Computed values

Calculations on NaAlGe (space group P4/nmm) with DFT (r2SCAN) (remark: In frozen waves, with the same functional and other k-points, the mode nearest to the one at 65 cm⁻¹ lies at 75, so that frequency is doubtful) yield a per cent change in a-axis length for a unit-cell volume change of 1 per cent of 0.27 and a % change in c per 1% change in cell volume of 0.47.